Computed values

La$_4$NCl$_5$ (100) surface (C2/m, monoclinic) by r²SCAN+rVV10 => surface energy 0.28 J/m2
MgSb$_4$Se$_7$ (0001) surface (P-3m1, trigonal) by r²SCAN+rVV10 => surface energy 0.16 J/m2
Ba$_2$Sr$_3$Pd (001) surface (Cmcm, orthorhombic) by GGA-PBEsol => surface energy 0.43 J/m2
MgCdSn$_2$P$_4$ (001) surface (I-4, tetragonal) by r²SCAN => surface energy 0.80 J/m2
Ho2CdTe4 (Fd-3m), (210) surface by r²SCAN => surface energy 0.53 J/m2
Tl$_3$S$_2$ (10-2) surface (Pm, monoclinic) by r²SCAN+rVV10 => surface energy 0.33 J/m2
MgNi$_2$F$_6$ (110) surface (P4$_2$/mnm, tetragonal) by r²SCAN+U => surface energy 0.76 J/m2
K3In3Bi2 (Cmcm), (111) surface by r²SCAN => surface energy 0.20 J/m2
BeCdGe$_2$Sb$_4$ (213) surface (I-4, tetragonal) by r²SCAN (remark: may be polar) => surface energy 0.62 J/m2
Li$_2$Cd$_2$O$_3$ (0001) surface (R-3m, rhombohedral) by r²SCAN => surface energy 0.63 J/m2
Sc$_2$PbS (10-14) surface (R-3m, rhombohedral) by r²SCAN => surface energy 0.57 J/m2
wurtz-stannite Ag$_2$CdSiS$_4$ (110) surface by r²SCAN+rVV10 => surface energy 0.41 J/m2
Fe$_2$CoAl (100) surface (P4/nmm, tetragonal) by r²SCAN => surface energy 2.34 J/m2
Cu$_2$AlSi$_2$ (111) surface (P4/nmm, tetragonal) by r²SCAN => surface energy 0.70 J/m2
InGa3As4 (P-43m), (210) surface by r²SCAN+rVV10 => surface energy 0.97 J/m2
SiTe (011) surface (Pnma, orthorhombic) by r²SCAN+rVV10 => surface energy 0.21 J/m2
CsYHgSe$_3$ (150) surface (Cmcm, orthorhombic) by r²SCAN => surface energy 0.30 J/m2
Pd$_5$CuIn$_2$ (100) surface (P4/mmm, tetragonal) by r²SCAN => surface energy 1.45 J/m2
Mn$_3$Fe (112) surface (P4/mmm, tetragonal) by r²SCAN => surface energy 2.13 J/m2
Sr$_2$Cu$_2$In (112) surface (Immm, orthorhombic) by r²SCAN => surface energy 0.67 J/m2
V3Fe (Pm-3n), (211) surface, no spin by GGA-PBEsol => surface energy 3.35 J/m2
Cs2GeTe4 (Pnma), (210) surface by r²SCAN (remark: perhaps lowered by a distortion) => surface energy 0.25 J/m2
C11b TaNi$_2$ (103) surface, ISPIN = 1 by r²SCAN => surface energy 2.91 J/m2
Sc$_2$Ge$_3$ (110) surface (Immm, orthorhombic) by r²SCAN => surface energy 0.99 J/m2